First-principles data

According to WC, the point defect v_Sn^0 in cubic ordered V3Sn0.5Ge0.5 (space group Pm-3) (calculated in a cell of 32 atoms) has an electronic density of states near the Fermi level (within about 0.4 eV) of 1.423 states/eV per atom.
According to vdW-DF, the point defect Mn_Al in Ti2AlC MAX phase (space group P6_3/mmc) (doped with 25% manganese) has an electronic density of states near the Fermi level (within about 0.4 eV) of 0.521 states/eV per atom, a spin polarisation of the electronic states near the Fermi level of 1.09 %, a net μ_spin per cell of 2.762 μ_B and a maximum atom-resolved spin moment of 3.260 μ_B.
At the PBEsol level, the point defect F_N in hexagonal molybdenum nitride MoN (space group P6_3/mmc) (1 of 16 replaced) shows an electronic density of states near the Fermi level (within about 0.4 eV) of 0.460 states/eV per atom.
At the LDA level, the point defect Ga_C (next to 3 C) in orthorhombic GeSiC3 (space group Imm2) (1 of 30 replaced) shows an electronic density of states near the Fermi level (within about 0.4 eV) of 0.090 states/eV per atom.
According to HSE06, Ga substituting for B in Mo2FeB2 (space group P4/mbm) (1 in 12) has an electronic density of states near the Fermi level (within about 0.4 eV) of 0.379 states/eV per atom, a spin polarisation of the electronic states near the Fermi level of 17.89 %, a net μ_spin per cell of 17.77 μ_B and a maximum atom-resolved spin moment of 2.924 μ_B.
According to r²SCAN+rVV10, cubic iridium oxide IrO2 (space group Pa-3) has an electronic density of states near the Fermi level (within about 0.4 eV) of 0.622 states/eV per atom.
According to vdW-DF3-opt1, a neutral Ti vacancy (14-fold site) in Ti6V7 (space group R-3m) (52-atom cell) has an electronic density of states near the Fermi level (within about 0.4 eV) of 1.774 states/eV per atom.
According to r2SCAN, monoclinic cobalt chromium phosphide CoCrP2 (space group P2_1/m) has an electronic density of states near the Fermi level (within about 0.4 eV) of 0.610 states/eV per atom.
According to r2SCAN, the point defect Nb_Sc in hexagonal ScPtGa intermetallic (space group P-6m2) (1 of 12 replaced) (remark: doubtful: the cells may differ in a second way, such as a distortion that only some of them made, so their differences needn't come from the stated change) has an electronic density of states near the Fermi level (within about 0.4 eV) of 0.504 states/eV per atom.
According to BEEF-vdW, the point defect Pd_Co (site 4 of 7) in hexagonal IrCo6 intermetallic (space group P-6m2) (doped with 8.33% palladium) has an electronic density of states near the Fermi level (within about 0.4 eV) of 1.061 states/eV per atom, a spin polarisation of the electronic states near the Fermi level of -37.32 %, a net μ_spin per cell of 18.83 μ_B and a maximum atom-resolved spin moment of 1.767 μ_B.
At the rev-vdW-DF2 level, monoclinic tin indium telluride SnIn2Te4 (space group C2/m) shows an electronic density of states near the Fermi level (within about 0.4 eV) of 0.356 states/eV per atom.
According to rMS-RPBEl, the point defect Ni_Pt (next to 10 Pt and 2 Sc) in cubic ScPt7 intermetallic (space group Fm-3m) (1 of 28 replaced) has an electronic density of states near the Fermi level (within about 0.4 eV) of 0.964 states/eV per atom.